{"formula": "thermal ALD of Ir on Ir(211) from Ir(MeCp)(chd), then H2O", "case": "doses: 10 Pa for 2 s then 100 Pa for 10 s, with 5 s purges, chd: 1,3-cyclohexadiene", "xc": "a mean-field microkinetic model on r²SCAN+rVV10//rev-vdW-DF2 (worse than guessing on published processes)", "remark": "this model missed its lab check; every site acts as a step edge in the model; the precursor already loosens a ligand as it lands; the model has no sink for the precursor's carbon, so any that stays limits growth; self-limited growth", "net growth per cycle (GPC) of Ir at 400 °C [atoms/nm²]": 24}